{"formula": "perovskite SrTiO3 with 1 In for Ti and 1 interstitial H in 4 formula units", "case": "lowest arrangement found, stress-free, space group P1, pseudocubic axes a ≤ b ≤ c", "xc": "DFT (LDA)", "remark": "the same calculation in r2SCAN+rVV10 missed its lab check; the cell is polar, so this may be a frozen ferroelectric's response; omits the quantum motion that keeps real SrTiO3 non-polar", "fraction of the c-axis ionic permittivity due to the soft mode": 0.34}